Computed values

[HSE06 ΔSCF on r²SCAN geometries] amorphous indium zinc oxide with an atomic In:Zn ratio of 1:3, defect-free, quenched sample 6 (remark: such values missed their lab check; a learned potential made the glass): change in the mean binding-energy difference O 1s less In 3d (relative to crystalline In2O3) = -0.14 eV, change in the mean binding-energy difference O 1s less Zn 2p (relative to crystalline ZnO) = -0.43 eV
[LAK ΔSCF on r²SCAN geometries] amorphous indium zinc oxide with an atomic In:Zn ratio of 1:2, defect-free, quenched sample 5 (remark: such values missed their lab check; a learned potential made the glass): change in the mean binding-energy difference O 1s less In 3d (relative to crystalline In2O3) = -0.05 eV, change in the mean binding-energy difference O 1s less Zn 2p (relative to crystalline ZnO) = -0.55 eV
[r²SCAN ΔSCF] amorphous indium zinc oxide with an atomic In:Zn ratio of 2:1, defect-free, quenched sample 6 (remark: such values missed their lab check; a learned potential made the glass): change in the mean binding-energy difference O 1s less In 3d (relative to crystalline In2O3) = -0.11 eV, change in the mean binding-energy difference O 1s less Zn 2p (relative to crystalline ZnO) = -0.50 eV
[r²SCAN ΔSCF] a-InGaZnO (In:Ga:Zn = 3:2:1), defect-free, quenched sample 8 (remark: such values missed their lab check; a learned potential made the glass): change in the mean binding-energy difference O 1s less In 3d (relative to crystalline In2O3) = 0.18 eV, change in the mean binding-energy difference O 1s less Ga 2p (relative to crystalline β-Ga2O3) = -0.28 eV, change in the mean binding-energy difference O 1s less Zn 2p (relative to crystalline ZnO) = -0.28 eV